{"formula": "InAlPAs", "sg": "Pmm2", "xc": "MACE-MPA-0 (machine-learned potential)", "lowest zone-center optical phonon frequency (negative if imaginary) [cm-1]": 84.90}
{"formula": "K2LiMn3F12 (potassium lithium manganese fluoride)", "sg": "C2/m", "xc": "PBE+U", "unit cell dimension a [Å]": 12.20, "unit cell dimension b [Å]": 7.508, "lattice parameter c [Å]": 7.138, "conventional-cell β [degrees]": 121.4}
{"formula": "Ho-Mn-Rh compound HoMnRh", "sg": "Pnma", "xc": "DFT (PBE)", "mean atomic volume [Å3/atom]": 19.0}
{"formula": "ReVS2Te2", "sg": "P-6m2", "xc": "PBE+D3(BJ)", "density ρ [g cm⁻³]": 7.523, "mean nearest-neighbour distance [Å]": 2.532, "unit cell dimension a [Å]": 3.361, "lattice parameter c [Å]": 12.56, "⟨d⟩ from the V site to its 6 NNs [Å]": 2.656}
{"formula": "Janus SnSSe", "sg": "P3m1", "case": "-1% biaxial strain in the (0001) plane", "xc": "PBE+D3(BJ)", "elastic strain energy [meV per atom]": 2.049, "mean in-plane normal stress in the tension-positive convention [GPa]": -1.357}
{"formula": "PbSO3", "sg": "P21/m", "case": "+2.25% biaxial strain in the (010) plane, other dimensions held", "xc": "LAK", "directionally averaged hole effective mass (harmonic mean) [m₀]": 2.993}
{"formula": "B2 FeCo", "case": "pressure: 6 GPa", "xc": "MACE-MPA-0 (machine-learned potential)", "remark": "without LO-TO splitting", "highest-frequency Γ mode without LO–TO splitting [cm-1]": 231}
{"formula": "cubic ZrO2", "sg": "Fm-3m", "case": "at 7.5 GPa", "xc": "mBJ", "directionally averaged hole effective mass (harmonic mean) [m₀]": 0.742}
{"formula": "GaAlPAs", "sg": "Pmm2", "case": "+1% biaxial strain in the (001) plane", "xc": "MACE-MPA-0 (machine-learned potential)", "elastic strain energy [meV per atom]": 1.479, "mean in-plane normal stress in the tension-positive convention [GPa]": 1.064}
{"formula": "CrNbS4", "sg": "P-6m2", "xc": "rVV10", "remark": "doubtful", "density ρ [g cm⁻³]": 4.108, "mean nearest-neighbour distance [Å]": 2.417, "unit cell dimension a [Å]": 3.241, "lattice parameter c [Å]": 12.14, "⟨d⟩ from the S site to its 3 NNs [Å]": 2.417}
{"formula": "Zr3Ge3N8", "sg": "R3", "case": "constrained to the Zr3Si3N8 lattice", "xc": "DFT (PBE)", "mean nearest-neighbour distance [Å]": 1.900, "⟨d⟩ from the Ge site to its 4 NNs [Å]": 1.870}
{"formula": "AlBSb2", "sg": "R3m", "case": "pressure: 3 GPa", "xc": "WC", "near-Fermi-level density of states (DOS, window half-width ≈ 0.2 eV) [states/eV per atom]": 0.051}